DFT results

| Compound | Space group | System | Functional | Theoretical band gap [eV] | experiment |
|---|---|---|---|---|---|
| tetragonal Sr15AcBiCr15O64 | P-4 | - | HSE | 3.3 | - |
| cubic K3TaTe4 | I-43m | - | HSE | 1.9 | - |
| monoclinic TlCa15ScSi7O32 | Pm | - | PBE0 | 5.2 | - |
| cubic TiAl12 | Im-3 | - | r²SCAN | 0.0 | - |
| Cd2ZnBeSe4 | I-4 | - | HSE | 2.3 | - |
| tetragonal Sc2P3N7 | P-421m | - | HSE | 4.2 | - |
| tetragonal ordered ZnTe0.5Se0.5 | I-42d | - | HSE | 2.1 | ZnTe0.5Se0.5 (alloy, F-43m): band gap = 2.3 eV |
| monoclinic BiCuSc2Mo6O24 | P21 | - | r²SCAN | 1.3 | - |
| rhombohedral KSr7As3Te3 | R3 | - | r²SCAN+rVV10 | 2.1 | - |
| HfZrO4 | P21 | - | DD-RSH-CAM with spin-orbit coupling | 6.7 | - |
| Ag3Nb4O12 | P-1 | - | r²SCAN | 0.3 | - |
| trigonal YCd2AsSe2 | P-3m1 | - | r²SCAN+rVV10 | 0.3 | - |
| Sr7Sn23Sb2O32 | P1 | no spin | HSE | 1.1 | - |
| cubic ordered Cd0.25Zn0.75Te | P-43m | - | r²SCAN+rVV10 | 1.6 | - |
| orthorhombic GaAsO4 | C2221 | - | HSE | 5.4 | - |
| tetragonal HfPd4PtPb2 | I4/mmm | - | r²SCAN | 0.0 | - |
| CrC16S7F48 | Cm | - | HSE | 3.9 | - |
| tetragonal YPS4 | I41/acd | - | HSE | 3.2 | - |
| MgGeSeCl2 | P3m1 | - | r²SCAN | 2.5 | - |
| NaLaSiO4 | Pnma | - | HSE | 5.6 | - |
| orthorhombic ScHf3Zr2C4N2 | Pmma | - | r²SCAN | 0.0 | - |
| SnSi7 | I-42m | - | r²SCAN+rVV10 | 0.6 | - |
| orthorhombic Mg4InSbTe4 | Imm2 | - | HSE | 2.2 | - |
| rhombohedral ordered GaTe0.75S0.25 | R3m | - | HSE | 0.9 | - |